First-principles data

Calculations on BeCN2 (Cmc21) (temperature: 300) with r²SCAN yield a lattice thermal conductivity along [001] at 300 K obtained by solving the BTE with r2SCAN force constants of 140.14 W/(m·K).